formula  case  method  remark  average Zr polar off-centering along a [Å]  mean Zr polar displacement ⟨u_b⟩ [Å]  c component of the average Zr polar displacement [Å]
SrZrO₃ in the perovskite structure with 1 Zn and 2 La substituting for Zr and Sr, respectively, per 8 f.u.  lowest arrangement found, stress-free, space group P1, pseudocubic axes a ≤ b ≤ c  DFT-LDA  not checked against measurements; includes local shifts around the defects  0.001  0.011  0.011
perovskite BaZrO₃ with 1 substitutional Ba_Zr and 1 V_O in 8 formula units  lowest arrangement found, stress-free, space group P1, pseudocubic axes a ≤ b ≤ c  r²SCAN+rVV10  not checked against measurements; includes local shifts around the defects  0.108  0.020  0.006